crystal, space group, case, functional, result
Rb3OI, Pm-3m, "Te substituting for I, 1 in 7", DFT (PBEsol), net μ_spin per cell 1 μ_B; largest local magnetic moment (spin contribution) 0.160 μ_B
2H-barium nickel trioxide, -, -, PET-OMAD-S (machine-learned potential), Hill-averaged shear modulus GH 20.68 GPa; aggregate Young's modulus Y (VRH) 57.63 GPa; elastic stiffness c11 160.9 GPa; elastic stiffness c12 65.67 GPa; elastic stiffness c13 31.45 GPa; elastic stiffness c33 237.7 GPa